Computed values

An O atom (neighbours Ga at 1.84 Å (which has 4 O), In at 2.16 Å (3 O), In at 2.19 Å (6 O); 2.89 Å from the defect) at an O vacancy (charge +1; the missing O was bonded to 2 In and 1 Zn; nearest metals In at 2.1 Å, Zn at 2.5 Å, In at 2.5 Å, Ga at 3.1 Å and Ga at 3.6 Å) in a-InGaZnO4 at a low density of 4.75 g/cm³ was studied in HSE06 on r2SCAN geometries (remark: a learned potential made the glass; this form is never the stable one in HSE06), where its l = 0 component of the spin population in the atom's PAW augmentation sphere equals 0.012 electrons and its p-orbital spin population in the atom's PAW sphere equals 0.051 electrons.